Computed values

PBEsol on r²SCAN geometries gives Ag migration by the vacancy mechanism in TiN (Fm-3m) (on Ti's site, paired with a vacancy of Ti) (remark: the same calculation in r2SCAN missed its lab check) a diffusion activation energy at constant vacancy concentration of 3.41 eV.

PBEsol on r²SCAN geometries gives Cu diffusion by exchange with a vacancy in RuAl (Pm-3m) (Ru-site substitutional–vacancy pair, vacancy also on the Ru site) (remark: the same calculation in r2SCAN missed its lab check; an upper bound) a diffusion activation energy at constant vacancy concentration of 2.30 eV.

r²SCAN predicts that Sn migration by the vacancy mechanism in TiAl3 (I4/mmm) (on Al's site, paired with a vacancy of Al) (remark: this method missed its lab check; an upper bound) has a diffusion activation energy at constant vacancy concentration of 0.74 eV.

r²SCAN predicts that Pt diffusion by exchange with a vacancy in MoSi2 (I4/mmm) (Si-site substitutional–vacancy pair, vacancy also on the Si site) (remark: this method missed its lab check; may not be converged with the cell's size; an upper bound) has a diffusion activation energy at constant vacancy concentration of 0.64 eV.